Simulation summary

At the PBEsol level, rhombohedral PbSnSSe in R3m (+1.6% (0001) biaxial strain) shows a lattice constant a of 4.254 angstrom, a length of lattice vector c of 20.15 angstrom, a crystallographic density D_x of 6.891 g/cc, an average distance from each atom to its closest neighbor of 2.941 angstrom, a minimum first-shell coordination distance d_min of Se of 2.985 angstrom and a longest center-to-vertex distance in the Se coordination polyhedron of 3.048 angstrom.

According to LDA, TiSnS4 in I-4 (-3% uniaxial strain along [001]) has a lattice constant a of 5.362 angstrom, a length of lattice vector c of 9.879 angstrom, a crystallographic density D_x of 3.448 g/cc, an average distance from each atom to its closest neighbor of 2.271 angstrom, a minimum first-shell coordination distance d_min of S of 2.245 angstrom and a longest center-to-vertex distance in the S coordination polyhedron of 2.401 angstrom.